Computed values

r²SCAN with HSE06 band edges + a polaron self-interaction correction run on C1 N4 Si2 (space group #41), Cd-for-Si substitution (Cd_Si) (remark: the host's gap may be too narrow) finished: transition level above valence band (-1/-2) = 2.29 eV, transition level below conduction band (-1/-2) = 3.48 eV
HSE06 on r²SCAN geometries run on In-Zn-O in the amorphous phase (In:Zn at. ratio 2:1), O atom (bonded to 3 In and 1 Zn; 2.63 Å from the defect) at an O vacancy with one H 3.7 Å away (charge -1; as H on metal; the missing O was bonded to 1 In and 2 Zn; the metals nearest to the vacant site are Zn at 1.7 Å, In at 1.8 Å, Zn at 1.8 Å, Zn at 3.0 Å and In at 3.4 Å) (remark: such values missed their lab check; a learned potential made the glass; it may ionize in a larger cell; metals trap two of the electrons, and in HSE06 such forms are almost never as stable as charge +1) finished: quadrupole coupling C_Q of ¹⁷O = -2.63 MHz